BaZnO₂ (011̄2) grown on BaZnOS (010) by r2SCAN+rVV10 with HSE06 band edges → valence-band edge of BaZnO₂ above that of BaZnOS -0.377 eV, conduction-band edge of BaZnO₂ above that of BaZnOS 0.225 eV
NiSi₂ on InGaAs₂ (001) by r2SCAN meta-GGA → interfacial energy σ 1.18 J/m2
FeAs₂ (101)/MgAl₂O₄ (100) junction by r2SCAN+rVV10 → closest atomic contact across the interface 1.97 Å
PbSe (111) grown on WSe₂ (0001) by r2SCAN+rVV10 with HSE06 band edges → valence-band edge of PbSe above that of WSe₂ 0.992 eV, conduction-band edge of PbSe above that of WSe₂ -0.113 eV
Pnma LaFeO3(110) on P42/mnm TiO2(101) by r2SCAN+rVV10 → separation work 1.88 J/m2, closest atomic contact across the interface 1.81 Å, interfacial dipole shift -1.77 eV
MoSi₂ (110)/SrZnF₄ (112) junction, lattice match 3 by r2SCAN+rVV10 (remark: this method failed a lab check: work of separation) → separation work 0.748 J/m2
AlSb0.4375As0.5625/GaSb0.0625As0.9375 (substrate: AlSb0.4375As0.5625(001)) by HSE06 + SOC → conduction-band edge of GaSb0.0625As0.9375 above that of AlSb0.4375As0.5625 -0.619 eV, valence-band edge of AlSb0.4375As0.5625 above that of GaSb0.0625As0.9375 -0.339 eV, computed band gap of AlSb0.4375As0.5625 1.55 eV, computed band gap of GaSb0.0625As0.9375 0.595 eV
Fd-3m MgAl2O4(111) on C2/m NiPS3(001) by r2SCAN+rVV10 → separation work 0.774 J/m2, closest atomic contact across the interface 2.34 Å, interfacial dipole shift -0.800 eV